| compound | symmetry | case | theory | remark | on-site force constant of C along the softest direction [eV/Å²] | C self-force constant in the principal direction of intermediate stiffness [eV/Å²] | on-site spring constant k_max of carbon in the direction of greatest stiffness [eV/Å²] |
|---|---|---|---|---|---|---|---|
| GaP | - | substitutional carbon on the gallium site, relaxed off-site C configuration, -1 charge state | r2SCAN | - | 3.8 | 21.8 | 21.8 |
| 4H-SiC | P63mc | 4H structure, carbon lattice site with hexagonal local stacking | PBEsol | - | 23.9 | 24.5 | 24.5 |
| BN | F-43m | C on B's site, charge -1, C relaxed off the site | PBEsol | - | 24.7 | 45.3 | 45.8 |
| baddeleyite-type HfO2 | - | substitutional carbon on the oxygen site, three-coordinate oxygen site, defect charge -2 | r2SCAN | - | 5.2 | 21.8 | 40.5 |
| cubic BP | - | carbon interstitial defect, defect charge +1, spin magnetic moment 1 μ_B | HSE06 | from a small supercell, whose images affect the defect strongly | 5.7 | 36.0 | 45.2 |